Computed values

zincblende GaAs, Ta_Ga defect, q = +1, S = 1/2, n_def = 1 × 10²⁰ cm⁻³, no scattering by free electrons or holes; HSE06 (partly with r2SCAN force constants) + T-matrix and Boltzmann transport (remark: the same calculation in r2SCAN missed its lab check on dopants that give free carriers; the defect's scattering is probably a little low; leaves out scattering by the defect's spin or reorientation; from a small supercell, whose images affect the defect strongly; rough, as its distortion may be an artifact of one k-point; the force constants are rough); average phonon-defect scattering rate at 0.5 THz due to force-constant changes only 0.077 ns⁻¹; average phonon-defect scattering rate at 1 THz due to force-constant changes only 1.9 ns⁻¹; average phonon-defect scattering rate at 1.5 THz due to force-constant changes only 23 ns⁻¹; average phonon-defect scattering rate at 2 THz due to force-constant changes only 69 ns⁻¹; average phonon-defect scattering rate at 3 THz due to force-constant changes only 42 ns⁻¹; average phonon-defect scattering rate at 4 THz due to force-constant changes only 6.2 ns⁻¹
wurtzite InN, La_In defect, neutral point defects, number density 1·10²⁰ cm⁻³; HSE06 (partly with r2SCAN force constants) + T-matrix and Boltzmann transport (remark: the same calculation in r2SCAN missed its lab check); average phonon-defect scattering rate at 0.5 THz due to force-constant changes only 0.038 ns⁻¹; average phonon-defect scattering rate at 1 THz due to force-constant changes only 0.64 ns⁻¹; average phonon-defect scattering rate at 1.5 THz due to force-constant changes only 3.9 ns⁻¹; average phonon-defect scattering rate at 2 THz due to force-constant changes only 23 ns⁻¹; average phonon-defect scattering rate at 3 THz due to force-constant changes only 34 ns⁻¹; average phonon-defect scattering rate at 4 THz due to force-constant changes only 12 ns⁻¹
bixbyite In2O3 (Ia-3, cubic), Gd_In defect, In position of site symmetry C2, charge state 0, defect density 1E20/cm³; PBEsol (partly with r2SCAN force constants) + T-matrix and Boltzmann transport (remark: the same calculation in r2SCAN missed its lab check); average phonon-defect scattering rate at 0.5 THz due to force-constant changes only 0.0045 ns⁻¹; average phonon-defect scattering rate at 1 THz due to force-constant changes only 0.072 ns⁻¹; average phonon-defect scattering rate at 1.5 THz due to force-constant changes only 0.40 ns⁻¹; average phonon-defect scattering rate at 2 THz due to force-constant changes only 1.8 ns⁻¹; average phonon-defect scattering rate at 3 THz due to force-constant changes only 11 ns⁻¹; average phonon-defect scattering rate at 4 THz due to force-constant changes only 8.1 ns⁻¹
cassiterite (SnO2), Li_i defect, q = +1, n_def = 1 × 10²⁰ cm⁻³, no scattering by free carriers; HSE06 (partly with r2SCAN force constants) + T-matrix and Boltzmann transport (remark: the same calculation in r2SCAN missed its lab check on dopants that give free carriers; the defect's scattering is probably a little low); average phonon-defect scattering rate at 1.5 THz due to force-constant changes only 0.70 ns⁻¹; average phonon-defect scattering rate at 2 THz due to force-constant changes only 2.8 ns⁻¹; average phonon-defect scattering rate at 3 THz due to force-constant changes only 38 ns⁻¹; average phonon-defect scattering rate at 4 THz due to force-constant changes only 27 ns⁻¹; average phonon-defect scattering rate at 6 THz due to force-constant changes only 42 ns⁻¹; average phonon-defect scattering rate at 8 THz due to force-constant changes only 57 ns⁻¹
ZnInGaO4 (R3m, rhombohedral), Ca_In defect, ordered model, q = -1, n_def = 1×10²⁰ cm⁻³, without phonon-carrier scattering; PBEsol (partly with r2SCAN force constants) + T-matrix and Boltzmann transport (remark: the same calculation in r2SCAN missed its lab check on dopants that give free carriers; the defect's scattering is probably a little low; the real, disordered material conducts heat much less well); average phonon-defect scattering rate at 1.5 THz due to force-constant changes only 0.51 ns⁻¹; average phonon-defect scattering rate at 2 THz due to force-constant changes only 37 ns⁻¹; average phonon-defect scattering rate at 3 THz due to force-constant changes only 17 ns⁻¹
zincblende InAs (F-43m, cubic), W_In defect, charge state +1, 2 unpaired electrons, free-carrier scattering neglected, defect concentration 1 × 10²⁰ cm⁻³; PBEsol (partly with r2SCAN force constants) + T-matrix and Boltzmann transport (remark: the same calculation in r2SCAN missed its lab check on dopants that give free carriers; the defect's scattering is probably a little low; leaves out scattering by the defect's spin or reorientation; the host's gap nearly or wholly closes in this functional); average phonon-defect scattering rate at 0.5 THz due to force-constant changes only 0.060 ns⁻¹; average phonon-defect scattering rate at 1 THz due to force-constant changes only 4.7 ns⁻¹; average phonon-defect scattering rate at 1.5 THz due to force-constant changes only 42 ns⁻¹; average phonon-defect scattering rate at 2 THz due to force-constant changes only 54 ns⁻¹
β-Si3N4 (P63/m, hexagonal), P_N defect, 6h N site, q = -2, P off-site, no free-carrier scattering, 1×10²⁰ cm⁻³; r2SCAN + T-matrix and Boltzmann transport (remark: this method missed its lab check on dopants that give free carriers; the defect's scattering is probably a little low; this method makes the pure crystal's conductivity far too high); average phonon-defect scattering rate at 2 THz due to force-constant changes only 0.68 ns⁻¹; average phonon-defect scattering rate at 3 THz due to force-constant changes only 6.7 ns⁻¹; average phonon-defect scattering rate at 4 THz due to force-constant changes only 18 ns⁻¹; average phonon-defect scattering rate at 6 THz due to force-constant changes only 190 ns⁻¹; average phonon-defect scattering rate at 8 THz due to force-constant changes only 210 ns⁻¹; average phonon-defect scattering rate at 12 THz due to force-constant changes only 190 ns⁻¹
wurtzite AlN, Cr_i defect, charge state +3, 3 unpaired electrons, free-carrier scattering neglected, defect concentration 1 × 10²⁰ cm⁻³; PBEsol (partly with r2SCAN force constants) + T-matrix and Boltzmann transport (remark: the same calculation in r2SCAN missed its lab check on dopants that give free carriers; the defect's scattering is probably a little low; leaves out scattering by the defect's spin or reorientation); average phonon-defect scattering rate at 2 THz due to force-constant changes only 0.84 ns⁻¹; average phonon-defect scattering rate at 3 THz due to force-constant changes only 7.9 ns⁻¹; average phonon-defect scattering rate at 4 THz due to force-constant changes only 100 ns⁻¹; average phonon-defect scattering rate at 6 THz due to force-constant changes only 100 ns⁻¹; average phonon-defect scattering rate at 8 THz due to force-constant changes only 160 ns⁻¹; average phonon-defect scattering rate at 12 THz due to force-constant changes only 230 ns⁻¹
C (Fd-3m), W on C's site, charge +2, W relaxed off the site, no free-carrier scattering, 1e20 defects/cm³; r2SCAN + T-matrix and Boltzmann transport (remark: this method missed its lab check on dopants that give free carriers); average phonon-defect scattering rate at 4 THz due to force-constant changes only 0.42 ns⁻¹; average phonon-defect scattering rate at 6 THz due to force-constant changes only 2.2 ns⁻¹; average phonon-defect scattering rate at 8 THz due to force-constant changes only 7.5 ns⁻¹; average phonon-defect scattering rate at 12 THz due to force-constant changes only 55 ns⁻¹; average phonon-defect scattering rate at 16 THz due to force-constant changes only 200 ns⁻¹; average phonon-defect scattering rate at 24 THz due to force-constant changes only 170 ns⁻¹
B4 ZnO, Fe_i defect, charge state +3, 5 unpaired electrons, free-carrier scattering neglected, defect concentration 1 × 10²⁰ cm⁻³; r2SCAN + T-matrix and Boltzmann transport (remark: this method missed its lab check on dopants that give free carriers; the defect's scattering is probably a little low; leaves out scattering by the defect's spin or reorientation; the longest shear waves are probably too slow); average phonon-defect scattering rate at 0.5 THz due to force-constant changes only 0.30 ns⁻¹; average phonon-defect scattering rate at 1 THz due to force-constant changes only 3.9 ns⁻¹
zincblende ZnSe (F-43m, cubic), C_Se defect, q = -2, n_def = 1 × 10²⁰ cm⁻³, no scattering by free carriers; PBEsol (partly with r2SCAN force constants) + T-matrix and Boltzmann transport (remark: the same calculation in r2SCAN missed its lab check on dopants that give free carriers; the defect's scattering is probably a little low); average phonon-defect scattering rate at 0.5 THz due to force-constant changes only 0.032 ns⁻¹; average phonon-defect scattering rate at 1 THz due to force-constant changes only 0.61 ns⁻¹; average phonon-defect scattering rate at 1.5 THz due to force-constant changes only 9.5 ns⁻¹; average phonon-defect scattering rate at 2 THz due to force-constant changes only 63 ns⁻¹; average phonon-defect scattering rate at 3 THz due to force-constant changes only 72 ns⁻¹
cubic InP (F-43m, cubic), As_In defect, q = +1, S = 1/2, n_def = 1 × 10²⁰ cm⁻³, no scattering by free electrons or holes; PBEsol (partly with r2SCAN force constants) + T-matrix and Boltzmann transport (remark: the same calculation in r2SCAN missed its lab check on dopants that give free carriers; the defect's scattering is probably a little low; leaves out scattering by the defect's spin or reorientation; from a small supercell, whose images affect the defect strongly); average phonon-defect scattering rate at 0.5 THz due to force-constant changes only 0.16 ns⁻¹; average phonon-defect scattering rate at 1 THz due to force-constant changes only 4.4 ns⁻¹; average phonon-defect scattering rate at 1.5 THz due to force-constant changes only 52 ns⁻¹; average phonon-defect scattering rate at 2 THz due to force-constant changes only 39 ns⁻¹; average phonon-defect scattering rate at 3 THz due to force-constant changes only 10 ns⁻¹
zincblende BP (F-43m, cubic), Mo_B defect, charge 0, 1 unpaired e⁻, defect conc. 1E20/cm³; HSE06 (partly with r2SCAN force constants) + T-matrix and Boltzmann transport (remark: the same calculation in r2SCAN missed its lab check; leaves out scattering by the defect's spin or reorientation; rough, as its electronic state depends on the k-points; the force constants are rough); average phonon-defect scattering rate at 1.5 THz due to force-constant changes only 0.14 ns⁻¹; average phonon-defect scattering rate at 2 THz due to force-constant changes only 0.46 ns⁻¹; average phonon-defect scattering rate at 3 THz due to force-constant changes only 2.5 ns⁻¹; average phonon-defect scattering rate at 4 THz due to force-constant changes only 9.3 ns⁻¹; average phonon-defect scattering rate at 6 THz due to force-constant changes only 220 ns⁻¹; average phonon-defect scattering rate at 8 THz due to force-constant changes only 170 ns⁻¹
Si-I, Ni_Si defect, q = -1, S = 1/2, n_def = 1 × 10²⁰ cm⁻³, no scattering by free electrons or holes; r2SCAN + T-matrix and Boltzmann transport (remark: this method missed its lab check on dopants that give free carriers; leaves out scattering by the defect's spin or reorientation; rough, as its electronic state depends on the k-points; sensitive to a small gap between the defect's levels); average phonon-defect scattering rate at 1 THz due to force-constant changes only 2.9 ns⁻¹; average phonon-defect scattering rate at 1.5 THz due to force-constant changes only 29 ns⁻¹; average phonon-defect scattering rate at 2 THz due to force-constant changes only 330 ns⁻¹; average phonon-defect scattering rate at 3 THz due to force-constant changes only 230 ns⁻¹; average phonon-defect scattering rate at 4 THz due to force-constant changes only 130 ns⁻¹; average phonon-defect scattering rate at 6 THz due to force-constant changes only 110 ns⁻¹
sphalerite ZnTe, Ga_Zn defect, q = +1, n_def = 1 × 10²⁰ cm⁻³, no scattering by free carriers; HSE06 (partly with r2SCAN force constants) + T-matrix and Boltzmann transport (remark: the same calculation in r2SCAN missed its lab check on dopants that give free carriers; the defect's scattering is probably a little low); average phonon-defect scattering rate at 0.5 THz due to force-constant changes only 0.018 ns⁻¹; average phonon-defect scattering rate at 1 THz due to force-constant changes only 0.40 ns⁻¹; average phonon-defect scattering rate at 1.5 THz due to force-constant changes only 5.7 ns⁻¹; average phonon-defect scattering rate at 2 THz due to force-constant changes only 9.9 ns⁻¹
rocksalt MgO, B_O defect, neutral defect with 3 unpaired electrons, concentration 1 × 10²⁰ cm⁻³; HSE06 (partly with r2SCAN force constants) + T-matrix and Boltzmann transport (remark: the same calculation in r2SCAN missed its lab check; leaves out scattering by the defect's spin or reorientation); average phonon-defect scattering rate at 2 THz due to force-constant changes only 0.073 ns⁻¹; average phonon-defect scattering rate at 3 THz due to force-constant changes only 0.46 ns⁻¹; average phonon-defect scattering rate at 4 THz due to force-constant changes only 1.9 ns⁻¹; average phonon-defect scattering rate at 6 THz due to force-constant changes only 18 ns⁻¹; average phonon-defect scattering rate at 8 THz due to force-constant changes only 140 ns⁻¹; average phonon-defect scattering rate at 12 THz due to force-constant changes only 130 ns⁻¹